Crystal  Method  Computed electronic band gap from the ACBN0 pseudohybrid functional [eV]
betaII-Li₂MnSiO₄  PBEsol with ACBN0's U's  4.96